First-principles data

RPBE+D3 run on In5Ga3N8 (P-4), Sn substituting for Ga (site 2 of 2), 1 in 6 finished: calculated gap between filled and empty levels = 0.000 eV
DFT-PBEsol run on ZrGe3O8 (Immm), Bi substituting for Ge (site 2 of 2), 1 in 6 finished: calculated gap between filled and empty levels = 0.000 eV
DFT-PBEsol run on CSi7 (Pmm2), Al_C center, 1 out of 4 finished: calculated gap between filled and empty levels = 0.000 eV
r2SCAN+D3(BJ) run on Ga4TeSe2S (P3m1), Pb substituting for Ga (site 2 of 4), 1 in 16 (remark: doubtful: the moment doesn't fit the electron count, so bands are partly filled on this k-mesh) finished: calculated gap between filled and empty levels = 0.000 eV
DFT (r2SCAN) run on Al3BAs4 (P3m1), O_As center (site 4 of 4), 1 out of 16 finished: calculated gap between filled and empty levels = 0.000 eV
PBE+D3(BJ) run on CdAs2 (I4_122), Ga_Cd center, 1 out of 8 finished: calculated gap between filled and empty levels = 0.000 eV
DFT-PBEsol run on CdHg5Te6 (P1), Bi_Te center (site 6 of 6), x_Bi = 16.7% finished: calculated gap between filled and empty levels = 0.000 eV
hybrid DFT (HSE06) run on ScSb3Se2Te4, Ti substituting for Sb (site 2 of 3) in a sheet, 1 in 6 finished: calculated gap between filled and empty levels = 1.174 eV, net spin moment of the cell = 1 μB, largest spin moment on one atom = 0.913 μB
GFN1-xTB (tight binding) run on ZrPtS2Se2, Cl_Se center (next to 1 Pt and 2 Zr) in a sheet, x_Cl = 25% finished: calculated gap between filled and empty levels = 0.000 eV
DFT (r2SCAN) run on Ge2Si (P3m1), neutral Vac_Si center (site 2 of 2), 24-atom simulation cell finished: calculated gap between filled and empty levels = 0.000 eV
B3LYP run on Zn6S2Se3Te (P3m1), As_Se center (site 1 of 3), 1 out of 9 finished: calculated gap between filled and empty levels = 0.000 eV
DFT (LDA) run on GaAlAsSb (R3m), neutral Vac_As center, 28-atom simulation cell finished: calculated gap between filled and empty levels = 0.000 eV
PBE+D3(BJ) run on InTe (P-6m2) finished: calculated gap between filled and empty levels = 0.177 eV
PBE0 run on HfZrTi2O8 (Cmm2), P substituting for O (site 2 of 4), 12.5% P finished: calculated gap between filled and empty levels = 1.761 eV, net spin moment of the cell = 1 μB, largest spin moment on one atom = 0.352 μB
GFN1-xTB (tight binding) run on B12P6As3BiSb2 (Pm), neutral B vacancy (site 4 of 9), 24-atom cell finished: calculated gap between filled and empty levels = 0.000 eV
HSE06+D3(BJ)-ATM run on HfSiO4 (Cmmm), P_O center (next to 1 Si), x_P = 25% finished: calculated gap between filled and empty levels = 0.705 eV, net spin moment of the cell = 1 μB, largest spin moment on one atom = 0.425 μB
DFT (LDA) run on GaAl2Sb3 (P3m1), neutral Sb_Ga center, 24-atom simulation cell finished: calculated gap between filled and empty levels = 0.000 eV
DFT-PBEsol run on BTaO4 (I4_1/amd), Si_B center, 1 out of 6 finished: calculated gap between filled and empty levels = 0.000 eV
DFT-PBEsol run on RuNiGeSi (P2_1), neutral Vac_Ge center, 32-atom simulation cell finished: calculated gap between filled and empty levels = 0.000 eV
DFT-PBE run on GaSc5N6 (P-3m1), C_N center (site 3 of 3), x_C = 16.7% finished: calculated gap between filled and empty levels = 0.000 eV
DFT (LDA) run on B20 CoGe, Zn_Ge center, 1 out of 16 finished: calculated gap between filled and empty levels = 0.000 eV
HSEsol run on rock-salt SnTe (Fm-3m) finished: calculated gap between filled and empty levels = 0.148 eV
DFT-PBEsol run on MgZnSSe (P3m1), neutral Vac_Mg center, 36-atom simulation cell finished: calculated gap between filled and empty levels = 0.000 eV
DFT-PBE run on Hf3Zr3N4O6 (Cm), V substituting for Hf (site 3 of 3), 16.7% V finished: calculated gap between filled and empty levels = 0.324 eV